monoclinic Mg3WO6 (P21/c, monoclinic) was studied in r2SCAN, where its avg. distance from Mg to its 6 NNs equals 2.152 Å.